Simulation summary

MS-B86bl predicts that MgSnPAs (Cc) has an effective mass of electrons of 0.12 m₀.